First-principles data

Task: estimate the PET-OMAD-S (machine-learned potential) result for CuHgGaTe3 (Cm) (remark: without LO-TO splitting).
Answer: highest phonon wavenumber at q = 0 (without LO–TO splitting) 207 cm-1

Task: estimate the DFT (r2SCAN) result for NbAsS (No. 71) (uniaxially strained by -1.5% along [001]) (remark: without LO-TO splitting).
Answer: highest phonon wavenumber at q = 0 (without LO–TO splitting) 312 cm-1

Q: What does DFT (PBEsol) give for Al3BP3As (No. 25) ((001)-plane biaxial strain: +0.5%) (remark: without LO-TO splitting)?
A: The highest phonon wavenumber at q = 0 (without LO–TO splitting) is 636 cm-1.

Q: What does optB88-vdW give for PtHfS3Te (No. 156) (remark: without LO-TO splitting)?
A: The highest phonon wavenumber at q = 0 (without LO–TO splitting) is 306 cm-1.

Q: What does DFT (PBEsol) give for RbTaF6 (rubidium hexafluorotantalate) (No. 225) (uniaxially strained by +1% along [111]) (remark: without LO-TO splitting)?
A: The highest phonon wavenumber at q = 0 (without LO–TO splitting) is 681 cm-1.

Q: What does hybrid DFT (HSE06) give for In4CuAu (No. 123) ((110) biaxial strain, ε∥ = +1%, ε⊥ = 0) (remark: without LO-TO splitting)?
A: The highest phonon wavenumber at q = 0 (without LO–TO splitting) is 154 cm-1.

Q: What does DFT (r2SCAN) give for ordered CaAs0.25P2.75 (No. 1) ((100)-plane biaxial strain: +2%) (remark: without LO-TO splitting)?
A: The highest phonon wavenumber at q = 0 (without LO–TO splitting) is 464 cm-1.

Q: What does MACE-MPA-0 (machine-learned potential) give for Ru2C (No. 58) (in the unit cell of Co2C) (remark: without LO-TO splitting)?
A: The highest phonon wavenumber at q = 0 (without LO–TO splitting) is 956 cm-1.

Task: estimate the DFT (r2SCAN) result for Mg4Co2Fe (No. 139) (remark: doubtful: it relaxed to a cell whose proportions differ from the given one's by over 8%; without LO-TO splitting).
Answer: highest phonon wavenumber at q = 0 (without LO–TO splitting) 350 cm-1

Q: What does r2SCAN+D3(BJ) give for bismuthinite (bismuth trisulfide) (No. 62) ((100)-plane biaxial strain: -0.75%) (remark: without LO-TO splitting)?
A: The highest phonon wavenumber at q = 0 (without LO–TO splitting) is 307 cm-1.

Task: estimate the DFT (PBEsol) result for CsTlCu2Br3Cl (P1) (remark: without LO-TO splitting).
Answer: highest phonon wavenumber at q = 0 (without LO–TO splitting) 363 cm-1

Q: What does PET-OMAD-S (machine-learned potential) give for Ga4BSb5 (No. 44) (remark: without LO-TO splitting)?
A: The highest phonon wavenumber at q = 0 (without LO–TO splitting) is 519 cm-1.